compound, symmetry, case, theory, remark, result
CuP₁₅, P1̄, -, "the study of doping limits (r²SCAN+rVV10, against HSE06's band edges)", -, p-type dopability limit above the valence band edge 0.69 eV; depth of the n-type pinning level below the bottom of the conduction band 0.49 eV; lower of the n-type and p-type doping limits 0.49 eV
FNi₂O₁₁Re₃Ru, Amm2, -, r²SCAN, -, average volume per atom 10.7 Å³ per atom
P₃Sc₄, R3̄m, interstitial He, r²SCAN, -, single-atom helium binding energy in the host -1.49 eV; change in cell volume induced by one extra helium atom 9.2 Å³; difference in total cell magnetic moment (with minus without one interstitial He atom) 0.00 Bohr magnetons
HLiO₄Te (101) surface, Pc, -, r²SCAN+D4, may be polar, surface energy σ 0.72 J/m2
Ir₃Y, Pbcm, neutral Ir vacancy, r²SCAN, -, change in net magnetic moment per vacancy 0.00 Bohr magnetons
Mg₂N₈Si₅, Cc, -, HSE, -, computed E_gap 4.69 eV
AlIrMo₂O₁₂Y₂, P2₁, -, HSE, -, computed E_gap 1.83 eV
Ir₂Si, P3̄m1, -, r²SCAN+rVV10, -, formation energy from the elements -0.38 eV per atom